1. one NH3 molecule on free-standing monolayer h-BN with a ten-atom hole (two fused rings) whose 8 rim atoms each carry one H, the relaxed defect's two sides differ, and one is called the upper, in its physisorption well on the upper side: r²SCAN+rVV10 height of its centre of mass above the sheet's mid-plane 1.58 Å, lateral distance of its centre of mass from the defect's centre 0.15 Å, angle between the line from the molecule's N to the mean of its H and the normal that points away from the sheet 50 degrees, Bader charge of the molecule 0.01 e, shortest distance from the molecule's N to the sheet's H 2.32 Å, shortest distance from the molecule's H to the sheet's H 2.15 Å